gas-phase protolysis Ta((CH3)3CN)(N(CH3)2)3 + H2O2 → Ta((CH3)3CN)(N(CH3)2)2(OOH) + HN(CH3)2; ωB97M-V//ωB97X-D3(BJ); Eckart κ(T) for the highest transition state at T = 100 °C: 1; Eckart κ(T) for the highest transition state at T = 200 °C: 1; Eckart κ(T) for the highest transition state at T = 300 °C: 1; Eckart κ(T) for the highest transition state at T = 400 °C: 1
bimolecular gas-phase insertion step GeH2 + TiBr4 → Ti(GeH2Br)Br3; ωB97M-V//ωB97X-D3(BJ); Eckart κ(T) for the highest transition state at T = 100 °C: 1; Eckart κ(T) for the highest transition state at T = 200 °C: 1; Eckart κ(T) for the highest transition state at T = 300 °C: 1; Eckart κ(T) for the highest transition state at T = 400 °C: 1
the gas-phase reaction MoH2Cp2 + Si(OCH3)(OSiH3)3 → MoH(CH3O)Cp2 + SiH(OSiH3)3, second reactant: a molecular model of a methoxy group; surface modeled: silica; ωB97M-V//ωB97X-D3(BJ); Eckart κ(T) for the highest transition state at T = 100 °C: 1.1; Eckart κ(T) for the highest transition state at T = 200 °C: 1; Eckart κ(T) for the highest transition state at T = 300 °C: 1; Eckart κ(T) for the highest transition state at T = 400 °C: 1
gas-phase reaction RhF6 + H2O2 → Rh(OOH)F5 + HF; ωB97M-V//ωB97X-D3(BJ); tunneling factor κ_tun (Eckart model) at the highest TS, 100 °C, quartet spin state: 1; tunneling factor κ_tun (Eckart model) at the highest TS, 200 °C, quartet spin state: 1; tunneling factor κ_tun (Eckart model) at the highest TS, 300 °C, quartet spin state: 1; tunneling factor κ_tun (Eckart model) at the highest TS, 400 °C, quartet spin state: 1
the gas-phase oxidative addition TaHCp2 + CH4 → TaH2(CH3)Cp2; ωB97M-V//ωB97X-D3(BJ); Eckart tunnelling correction κ at 100 °C for the highest transition state in the singlet channel: 1.8; Eckart tunnelling correction κ at 200 °C for the highest transition state in the singlet channel: 1.5; Eckart tunnelling correction κ at 300 °C for the highest transition state in the singlet channel: 1.3; Eckart tunnelling correction κ at 400 °C for the highest transition state in the singlet channel: 1.2
gas-phase reaction Ni(dmap)2 + OH → Ni(CH3N(CH2)CH2CH(CH3)O)(dmap) + H2O, dmap: 1-dimethylamino-2-propoxide; ωB97M-V//ωB97X-D3(BJ) (ωB97X-V for some structures); Eckart κ(T) for the highest transition state at T = 100 °C: 1; Eckart κ(T) for the highest transition state at T = 200 °C: 1; Eckart κ(T) for the highest transition state at T = 300 °C: 1; Eckart κ(T) for the highest transition state at T = 400 °C: 1
gas-phase reaction Mo(NH2)2F4 + NH3 → Mo(NH2)3F3 + HF; ωB97M-V//ωB97X-D3(BJ); Eckart κ(T) for the highest transition state at T = 100 °C: 1; Eckart κ(T) for the highest transition state at T = 200 °C: 1; Eckart κ(T) for the highest transition state at T = 300 °C: 1; Eckart κ(T) for the highest transition state at T = 400 °C: 1
gas-phase reaction InH2Cl + H2 → InH3 + HCl; ωB97M-V//ωB97X-D3(BJ); Eckart κ(T) for the highest transition state at T = 100 °C: 1.8; Eckart κ(T) for the highest transition state at T = 200 °C: 1.4; Eckart κ(T) for the highest transition state at T = 300 °C: 1.3; Eckart κ(T) for the highest transition state at T = 400 °C: 1.2
the gas-phase oxidative addition Co(CH2CHCH2)(CO)2 + HI → CoH(CH2CHCH2)I(CO)2; ωB97M-V//ωB97X-D3(BJ); Eckart κ(T) for the highest transition state at T = 100 °C: 1; Eckart κ(T) for the highest transition state at T = 200 °C: 1; Eckart κ(T) for the highest transition state at T = 300 °C: 1; Eckart κ(T) for the highest transition state at T = 400 °C: 1
the gas-phase ligand exchange CoCl2 + Al(N(CH3)2)3 → Co(N(CH3)2)Cl + Al(N(CH3)2)2Cl; ωB97M-V//ωB97X-D3(BJ); Eckart κ(T) for the highest transition state at T = 100 °C: 1; Eckart κ(T) for the highest transition state at T = 200 °C: 1; Eckart κ(T) for the highest transition state at T = 300 °C: 1; Eckart κ(T) for the highest transition state at T = 400 °C: 1
gas-phase reaction MoF6 + HBr → MoBrF5 + HF; ωB97M-V//ωB97X-D3(BJ); Eckart κ(T) for the highest transition state at T = 100 °C: 1.4; Eckart κ(T) for the highest transition state at T = 200 °C: 1.2; Eckart κ(T) for the highest transition state at T = 300 °C: 1.1; Eckart κ(T) for the highest transition state at T = 400 °C: 1.1
gas-phase abstraction Cu(P(CH3)3)(acac) + O → Cu(P(CH2)(CH3)2)(acac) + OH, acac: acetylacetonate; ωB97M-V//ωB97X-D3(BJ); Eckart κ(T) for the highest transition state at T = 100 °C: 1; Eckart κ(T) for the highest transition state at T = 200 °C: 1; Eckart κ(T) for the highest transition state at T = 300 °C: 1; Eckart κ(T) for the highest transition state at T = 400 °C: 1
gas-phase abstraction Ti(N(CH3)2)3Cp + CH3 → Ti(CH3NCH2)(N(CH3)2)2Cp + CH4; ωB97M-V//ωB97X-D3(BJ); Eckart κ(T) for the highest transition state at T = 100 °C: 3.2; Eckart κ(T) for the highest transition state at T = 200 °C: 2; Eckart κ(T) for the highest transition state at T = 300 °C: 1.6; Eckart κ(T) for the highest transition state at T = 400 °C: 1.4
formation of HfI3 and SiCl3I from HfI4 and SiCl3 via gas-phase abstraction; ωB97M-V//ωB97X-D3(BJ); Eckart κ(T) for the highest transition state at T = 100 °C: 1; Eckart κ(T) for the highest transition state at T = 200 °C: 1; Eckart κ(T) for the highest transition state at T = 300 °C: 1; Eckart κ(T) for the highest transition state at T = 400 °C: 1
gas-phase silylation reaction Sc(N(CH3)2)3 + SiH4 → Sc(N(CH3)2)2(SiH3) + HN(CH3)2; ωB97M-V//ωB97X-D3(BJ); Eckart κ(T) for the highest transition state at T = 100 °C: 1; Eckart κ(T) for the highest transition state at T = 200 °C: 1; Eckart κ(T) for the highest transition state at T = 300 °C: 1; Eckart κ(T) for the highest transition state at T = 400 °C: 1
the gas-phase abstraction Ni(dmap)2 + CH3 → Ni(CH3N(CH3)CH2C(CH3)O)(dmap) + CH4, dmap: 1-dimethylamino-2-propoxide; ωB97M-V//ωB97X-D3(BJ); Eckart κ(T) for the highest transition state at T = 100 °C: 2.1; Eckart κ(T) for the highest transition state at T = 200 °C: 1.6; Eckart κ(T) for the highest transition state at T = 300 °C: 1.4; Eckart κ(T) for the highest transition state at T = 400 °C: 1.3
ligand-exchange pathway from TaH2F3 + SiH4 to TaH3F2 + SiH3F in the gas phase; ωB97M-V//ωB97X-D3(BJ); Eckart κ(T) for the highest transition state at T = 100 °C: 1; Eckart κ(T) for the highest transition state at T = 200 °C: 1; Eckart κ(T) for the highest transition state at T = 300 °C: 1; Eckart κ(T) for the highest transition state at T = 400 °C: 1
the gas-phase protolysis SiH3F + H2 → SiH4 + HF; ωB97M-V//ωB97X-D3(BJ); Eckart κ(T) for the highest transition state at T = 100 °C: 2.7; Eckart κ(T) for the highest transition state at T = 200 °C: 1.8; Eckart κ(T) for the highest transition state at T = 300 °C: 1.5; Eckart κ(T) for the highest transition state at T = 400 °C: 1.3
bimolecular gas-phase insertion step GeH2 + SiH2Cl2 → GeH2ClSiH2Cl; ωB97M-V//ωB97X-D3(BJ); Eckart κ(T) for the highest transition state at T = 100 °C: 1; Eckart κ(T) for the highest transition state at T = 200 °C: 1; Eckart κ(T) for the highest transition state at T = 300 °C: 1; Eckart κ(T) for the highest transition state at T = 400 °C: 1
the gas-phase ligand exchange ZrHF3 + SiH4 → ZrH2F2 + SiH3F; ωB97M-V//ωB97X-D3(BJ); Eckart κ(T) for the highest transition state at T = 100 °C: 1; Eckart κ(T) for the highest transition state at T = 200 °C: 1; Eckart κ(T) for the highest transition state at T = 300 °C: 1; Eckart κ(T) for the highest transition state at T = 400 °C: 1
ligand-exchange pathway from ReF6 + SiH2I2 to ReF5I + SiH2FI in the gas phase; ωB97M-V//ωB97X-D3(BJ); Eckart κ(T) for the highest transition state at T = 100 °C: 1; Eckart κ(T) for the highest transition state at T = 200 °C: 1; Eckart κ(T) for the highest transition state at T = 300 °C: 1; Eckart κ(T) for the highest transition state at T = 400 °C: 1
the gas-phase silylation Ir(EtCp)(CO)2 + SiH4 → Ir(SiH3)(CO)2 + EtCpH, EtCpH: 1-ethylcyclopentadiene; ωB97M-V//ωB97X-D3(BJ); Eckart κ(T) for the highest transition state at T = 100 °C: 1; Eckart κ(T) for the highest transition state at T = 200 °C: 1; Eckart κ(T) for the highest transition state at T = 300 °C: 1; Eckart κ(T) for the highest transition state at T = 400 °C: 1
ligand-exchange pathway from SnH3(CH3) + BH3 to SnH4 + BH2CH3 in the gas phase; ωB97M-V//ωB97X-D3(BJ); Eckart κ(T) for the highest transition state at T = 100 °C: 1.1; Eckart κ(T) for the highest transition state at T = 200 °C: 1; Eckart κ(T) for the highest transition state at T = 300 °C: 1; Eckart κ(T) for the highest transition state at T = 400 °C: 1
ligand-exchange pathway from WBr5 + SiCl4 to WBr4Cl + SiBrCl3 in the gas phase; ωB97M-V//ωB97X-D3(BJ); Eckart κ(T) for the highest transition state at T = 100 °C: 1; Eckart κ(T) for the highest transition state at T = 200 °C: 1; Eckart κ(T) for the highest transition state at T = 300 °C: 1; Eckart κ(T) for the highest transition state at T = 400 °C: 1